Simulation summary

| Compound | Symmetry | System | experiment | Functional | Remark | Conduction-band effective mass [m₀] |
|---|---|---|---|---|---|---|
| Al2BP3 | P3m1 | - | - | DFT (PBEsol) | - | 0.34 |
| Ga5P2As3 | R3m | - | - | DFT (PBEsol) | - | 0.06 |
| Y3NbO7 | Cmmm | 10 GPa | - | DFT (PBE) | doubtful | 0.90 |
| anatase titanium(IV) oxide | I4_1/amd | - | electron mass 1 m_e (anatase, smallest effective mass, slightly oxygen-deficient) | r2SCAN meta-GGA | - | 0.64 |
| ordered MgGe0.5Sn0.5O3 | Cc | (100)-plane biaxial strain: +1.5% | - | r2SCAN meta-GGA | - | 0.39 |
| Si5Ge3 | P-43m | +2.4% biaxial strain in the (111) plane | - | revPBE | - | 0.14 |
| wurtzite tin monocarbide | P6_3mc | (0001)-plane biaxial strain: +1.5% | - | PW91 | - | 0.07 |
| cubic caesium silver bismuth chloride | - | (111)-plane biaxial strain: -1.2% | - | r2SCAN meta-GGA | - | 0.38 |
| CuInW2O8 | P2 | - | - | mBJ | - | 2.63 |
| Ge3Si3N8 | P-6 | +1% biaxial strain in the (0001) plane | - | optB88-vdW | - | 0.35 |
| Mg5HgSTe2Se3 | Cm | -2.4% biaxial strain in the (100) plane | - | DFT (PBEsol) | - | 0.16 |
| LaScAl2O6 | P4/mmm | - | - | DFT (PBE) | - | 0.76 |
| 24R-carborundum | - | (0001)-plane biaxial strain: +3% | unstrained SiC (alpha, wurtzite, P63mc): electron mass 0.6 m_e (300 K) | optB88-vdW | - | 0.42 |
| Cd5ZnS5Se | P2 | - | - | GLLB-SC | - | 0.16 |
| GaY4N5 | R3m | - | - | optB86b-vdW | - | 0.21 |
| ordered In0.5Al0.5N | P3m1 | - | - | DFT (PBEsol) | - | 0.14 |